formula, symmetry, system, functional, solution energy of Cd on the Nb site [eV], ΔH_sol(Cd on Nb site) at saturation [eV], relaxation volume of Cd on the Nb site [Å^3]
monoclinic Nb6C5, C2/m, dilute Cd solute, r2SCAN, 3.02, 3.02, 4.5